## Tl2SbSe3 [C2/m, No. 12]
r2SCAN+rVV10 results
C_abs/V of a small sphere in water (400–700 nm): 7.8 μm²/μm³
C_abs/V of a small sphere in water (700–1350 nm): 3.1 μm²/μm³

## MgCu2-type ZrFe2
r2SCAN meta-GGA results
N(E_F): 0.60 per eV per atom

## HfZrCuIn [P4mm, No. 99]
r2SCAN meta-GGA results
reflectivity at 450 nm: 43 %
reflectivity at 550 nm: 48 %
reflectivity at 633 nm: 53 %
reflectivity at 650 nm: 55 %

## VMnFe2 [F-43m, No. 216]
r2SCAN meta-GGA results
nearest-neighbour Mn–Fe distance: 2.52 Å
nearest-neighbour V–Fe distance: 2.52 Å
nearest-neighbour V–Mn distance: 2.52 Å